According to r2SCAN meta-GGA, PdCu3As in #129 has a volume per atom of 13.4 Å^3/atom.

According to r2SCAN meta-GGA, Ni7CuGe2Si2 in #189 has a volume per atom of 11.6 Å^3/atom.